Calculated properties

r²SCAN+D3(BJ) run on AlInZr2 [I-4m2], Zr-site vanadium (site 1 of 2), 1 in every 18 substituted finished: substitutional energy = 1.33 eV
hybrid DFT (HSE06) run on Cl2CsF2K [I4mm], Cs-site Rb, 1 in every 5 substituted finished: substitutional energy = -0.05 eV
LDA+SOC run on S4Se4Sn3W [R3m], S-site Cl (next to 3 Sn), 1 in every 8 substituted finished: substitutional energy = -1.35 eV
DFT (r2SCAN) run on Al3B2InP6 [P3m1], Al-site Pb (site 1 of 3), 1 in every 9 substituted finished: substitutional energy = 3.02 eV
vdW-DF3-opt2 run on Ga3InSe4, Ga-site Ge (site 3 of 3) in a sheet, 1 in every 12 substituted (remark: doubtful: it includes the strain energy of another functional's geometry) finished: substitutional energy = 1.51 eV
rev-vdW-DF2 run on O6Ru2Sr [P-31m], O-site Cl, 1 in every 18 substituted (remark: doubtful: it includes the strain energy of another functional's geometry) finished: substitutional energy = 1.34 eV
r²SCAN+D3(BJ)-ATM run on MgZn3Se4 [P-43m], Te substituting for Se, 1 in 16 finished: substitutional energy = 0.80 eV
rev-vdW-DF2 run on BaBi3 [Pm-3m], Bi-site Si, 1 in every 24 substituted (remark: doubtful: it includes the strain energy of another functional's geometry) finished: substitutional energy = 1.41 eV
DFT-LDA run on Sc2InC [R-3m], Zn substituting for In, 1 in 7 (remark: doubtful: it includes the strain energy of another functional's geometry) finished: substitutional energy = 0.95 eV
DFT (r2SCAN) run on BaCoGa4 [Pmma], Au substituting for Co, 1 in 4 finished: substitutional energy = -0.15 eV
hybrid DFT (HSE06) run on Cr3Si-type Mo3Si, Mo-site Rh, 1 in every 24 substituted finished: substitutional energy = 0.68 eV
DFT (PBEsol) run on AsClTe, Cl-site S in a sheet, 1 in every 12 substituted finished: substitutional energy = 1.65 eV
DFT (PBEsol) run on L12 Co3Ta, Ta-site Bi, 1 in every 8 substituted finished: substitutional energy = 3.01 eV
PET-OMat-S (machine-learned potential) run on GePd4SnZn2 [P4/mmm], Zn-site Ni (8-fold site), 1 in every 8 substituted finished: substitutional energy = 0.73 eV
LAK run on CsH6Li2N3 [Cmcm], N-site P (5-fold site), 1 in every 12 substituted (remark: doubtful: it includes the strain energy of another functional's geometry) finished: substitutional energy = 0.84 eV
LAK run on AlGa2In3Sb6 [Pm], Sb-site As (next to 1 Ga and 3 In), 1 in every 12 substituted (remark: doubtful: it includes the strain energy of another functional's geometry) finished: substitutional energy = -0.24 eV